First-principles data

Calculations on Zr₆AgBi in Fmmm with r²SCAN yield a bare plasma frequency ωpl of 3.08 eV, an RMS Fermi velocity of 2.91 ×10⁵ m/s, an interconnect figure of merit ρλ of 16.0 ×10⁻¹⁶ Ω m², a smallest principal plasma frequency of 2.16 eV, a plasma frequency along the direction where it is highest of 3.99 eV and a ρ0λ along the best axis of 9.88 ×10⁻¹⁶ Ω m².
Calculations on V3CoNi4 in I4/mmm with r²SCAN yield a reflectivity (450 nm) of 63 %, a reflectivity (550 nm) of 63 %, a reflectivity (633 nm) of 64 % and a reflectivity (650 nm) of 64 %.
Calculations on HfTiRh in P4/nmm with r²SCAN yield a computed Eg (with SOC) of 0.00 eV.
Calculations on CsCrUS₄ in P-1 with r2SCAN+rVV10 yield a site-projected magnetic moment of Cr of 2.52 μB and a site-projected magnetic moment of U of 2.00 μB.